DFT results

Calculations on W_Hf (14-fold site) in Hf4NiGe4 (C2/m) (1 out of 12) with HSE06 yield a N(E) within ~0.4 eV of EF of 0.327 states/eV per atom.
With r2SCAN+rVV10, we obtain for As_Al in Pt2CuAl (P4/mmm) (1 out of 8) a N(E) within ~0.4 eV of EF of 0.238 states/eV per atom.
Calculations on Zr5In (P-62m) with HSEsol yield a N(E) within ~0.4 eV of EF of 0.627 states/eV per atom.
With HSE06, we obtain for As_Sn in ZrCuSn (P-6m2) (1 out of 12) a N(E) within ~0.4 eV of EF of 0.324 states/eV per atom.
With PBEsol+SOC, we obtain for S_Te (6-fold site) in CsPrZnTe3 (Cmcm) (x_S = 16.7%) a N(E) within ~0.4 eV of EF of 0.920 states/eV per atom, a net spin magnetic moment per cell of 3.949 μB, a maximum spin magnetic moment on a single atom of 1.924 μB and a largest orbital moment magnitude on any atom of 1.513 μB.
Calculations on TiCu2Ge (P4/mmm) with vdW-DF3-opt1 yield a N(E) within ~0.4 eV of EF of 0.581 states/eV per atom.
With vdW-DF, we obtain for neutral In_Zn in La2ZnIn (P4/mmm) (32-site supercell) a N(E) within ~0.4 eV of EF of 0.893 states/eV per atom.
Calculations on Cd_Al (7-fold site) in SrY2Ag2Al7 (R-3m) (1 out of 28) with HSE06 yield a N(E) within ~0.4 eV of EF of 0.336 states/eV per atom.